DFT results

r²SCAN predicts that Cr3Pd7 intermetallic (C2/m) has an elastic constant (C46) of 2.9 GPa. r²SCAN predicts that CrRh4ZnGa2 (P4/mmm) has an elastic constant (C11) of 339 GPa, an elastic constant (C12) of 108 GPa, an elastic constant (C13) of 174 GPa, an elastic constant (C33) of 283 GPa, an elastic constant (C44) of 119 GPa and an elastic constant (C66) of 65.0 GPa. r2SCAN+rVV10 gives C6H18ClN3O7S (P31c) an elastic constant (C11) of 56.2 GPa, an elastic constant (C12) of 28.6 GPa, an elastic constant (C13) of 17.6 GPa, an elastic constant (C33) of 47.0 GPa, an elastic constant (C44) of 14.4 GPa and an elastic constant (C15) of 3.6 GPa. r²SCAN predicts that strontium iridium germanide (SrIrGe2) (Cmcm) has an elastic constant (C44) of 35.0 GPa, an elastic constant (C55) of 26.0 GPa and an elastic constant (C66) of 35.4 GPa.